When PH3 on am-Ta2O5 with a surface OH concentration of 4.7×10¹⁴ cm⁻² (molecularly adsorbed at 0.79 per nm²) is calculated with r2SCAN+rVV10 (remark: one small patch, and a learned potential made the glass; the surface is metastable, as it has a lower form), the shortest P_ads–Ta_surf bond distance is 2.87 Å and the largest adsorption-induced change in P-H bond length is -0.009 Å.